Calculations on neutral V_Pd (next to 6 Ni and 6 Pd) in Pd3Ni2 intermetallic in C2/c, No. 15 (30-atom simulation cell) with DFT (r2SCAN) yield a mean density of states in a window of roughly ±0.4 eV centred on EF of 0.928 states/eV per atom, a spin polarization near EF of -65.83 %, a net μ_spin per cell of 16.27 μ_B and a maximum atom-resolved spin moment of 1.097 μ_B. Calculations on Cd2Zn3S5 in Cm with HISS yield a calculated maximum gap around the Fermi energy of 3.172 eV and a calculated E_gap (HOMO-LUMO) of 3.172 eV. Calculations on neutral V_As (site 3 of 7) in indium gallium arsenide (In5Ga2As7) in R3m, No. 160 (42-site supercell, all Δμ = 0 relative to the elemental phases) with PET-OMat-S+D3(BJ) (machine-learned potential) yield a formation enthalpy of 2.04 eV. Calculations on the (001) surface plane of barium silver iodide (BaAgI3) in C2/m, No. 12 (5.1 Å thick film) with optB88-vdW (remark: doubtful: it includes the strain energy of another functional's geometry) yield a γ_surf of 0.21 J/m2. Calculations on Mo substituting for Co in Co2AlSi2 in P-3m1 (1 in 12) with DFT (r2SCAN) yield a ΔE_sub of 2.60 eV. With DFT (PBEsol), we obtain for the (100) surface plane of AuCuIn intermetallic in I4mm, No. 107 (8.5 Å thick film) a γ_surf of 1.07 J/m2. With HSEsol, we obtain for the (11-20) surface plane of TiZnGa intermetallic in P-6m2, No. 187 (8.4 Å thick film) a work function φ of 4.70 eV. With r2SCAN+rVV10, we obtain for neutral H_i in ordered InSe0.5S0.5 in Imm2, No. 44 (32-site supercell, all Δμ = 0 relative to the elemental phases) a formation enthalpy of 1.60 eV. With r2SCAN+SOC, we obtain for Mn_W in h-WO3 in P6/mmm, No. 191 (1/6 substitution) (remark: doubtful: the moment doesn't fit the electron count, so bands are partly filled on this k-mesh) a net μ_spin per cell of 4.049 μ_B, a maximum atom-resolved spin moment of 2.384 μ_B and a magnitude of the largest atomic orbital magnetic moment of 0.021 μ_B. With DFT (PBEsol), we obtain for Co_Ni in lanthanum rhodium nickel boride (LaRh2NiB) in P2/m, No. 10 (1/6 substitution) a ΔE_sub of 0.25 eV. With LMBJ, we obtain for ordered Ba0.25Sr0.75O in Pm-3m, No. 221 a calculated maximum gap around the Fermi energy of 4.248 eV and a calculated E_gap (HOMO-LUMO) of 4.248 eV. With DFT (r2SCAN), we obtain for TaNbIn in I4mm an enthalpy of formation of 0.01 eV/atom.